Computed values

Crystal; Symmetry; Case; Functional; Result
BrCrS; Pmmn, no. 59; 2D form, 2 layers; rev-vdW-DF2; "mean nearest-neighbour distance 2.422 angstrom; separation of the outermost nuclei along the surface normal 13.68 angstrom; mean interlayer distance 8.054 angstrom"
SrNi2Ge2; I4/mmm; (100) surface, 6.2 Å film; GGA-PBEsol; "mean nearest-neighbour distance 2.463 angstrom; geometric slab thickness excluding atomic radii 4.444 angstrom; minimum distance between any two atoms 2.246 angstrom"
δ′-NTi2(100) slab; -; 10.3 Å film; GGA-PBEsol; "mean nearest-neighbour distance 2.022 angstrom; geometric slab thickness excluding atomic radii 8.422 angstrom; minimum distance between any two atoms 1.993 angstrom"
Ga3Zr(100) slab; I4/mmm, no. 139; 7.8 Å film; GGA-PBE; "mean nearest-neighbour distance 2.771 angstrom; geometric slab thickness excluding atomic radii 6.176 angstrom; minimum distance between any two atoms 2.749 angstrom"
MgNb2O5; Cmcm; (001) surface, 4.9 Å film; GGA-PBEsol; "mean nearest-neighbour distance 1.882 angstrom; geometric slab thickness excluding atomic radii 3.583 angstrom; minimum distance between any two atoms 1.789 angstrom"
Pb2SSe; R-3m; (11-20) surface, 6.5 Å film; GGA-PBE; "mean nearest-neighbour distance 2.920 angstrom; geometric slab thickness excluding atomic radii 4.287 angstrom; minimum distance between any two atoms 2.872 angstrom"
Ga2SSe; Cm, no. 8; 2D form, 4 layers; PBE+D3(BJ); "mean nearest-neighbour distance 2.393 angstrom; separation of the outermost nuclei along the surface normal 28.24 angstrom; mean interlayer distance 7.796 angstrom"
GeS4Sn; P2/m, no. 10; 2D form, 2 layers; PBE+D3(BJ); "mean nearest-neighbour distance 2.461 angstrom; separation of the outermost nuclei along the surface normal 8.720 angstrom; mean interlayer distance 5.801 angstrom"
AlAsInP(11-20) slab; R3m, no. 160; 6.2 Å film; GGA-PBE; "mean nearest-neighbour distance 2.452 angstrom; geometric slab thickness excluding atomic radii 4.891 angstrom; minimum distance between any two atoms 2.359 angstrom"
tetragonal BiLaOS2; -; 2D form, 1 layer; PBE+D3(BJ); "mean nearest-neighbour distance 2.511 angstrom; separation of the outermost nuclei along the surface normal 10.93 angstrom; unit-cell edge length a 4.011 angstrom"
Ge2Si2TiV(110) slab; F222, no. 22; 4.1 Å film; GGA-PBEsol; "mean nearest-neighbour distance 2.412 angstrom; geometric slab thickness excluding atomic radii 2.892 angstrom; minimum distance between any two atoms 2.333 angstrom"
KLaTi2O6; I-42m; (100) surface, 5.5 Å film; GGA-PBEsol; "mean nearest-neighbour distance 1.968 angstrom; geometric slab thickness excluding atomic radii 4.594 angstrom; minimum distance between any two atoms 1.768 angstrom"
HfTiCo2Sb2; R3m; (11-20) surface, 8.4 Å film; GGA-PBEsol; "mean nearest-neighbour distance 2.436 angstrom; geometric slab thickness excluding atomic radii 6.687 angstrom; minimum distance between any two atoms 2.245 angstrom"
Mg2O3Zn(100) slab; P21/m, no. 11; 5.1 Å film; DFT-LDA; "mean nearest-neighbour distance 1.872 angstrom; geometric slab thickness excluding atomic radii 4.418 angstrom; minimum distance between any two atoms 1.861 angstrom"
Pb2STe(11-20) slab; R-3m, no. 166; 8.7 Å film; GGA-PBEsol; "mean nearest-neighbour distance 2.807 angstrom; geometric slab thickness excluding atomic radii 6.780 angstrom; minimum distance between any two atoms 2.728 angstrom"
Ge2Si2TaTi(100) slab; C2, no. 5; 8.6 Å film; GGA-PBE; "mean nearest-neighbour distance 2.606 angstrom; geometric slab thickness excluding atomic radii 7.050 angstrom; minimum distance between any two atoms 2.566 angstrom"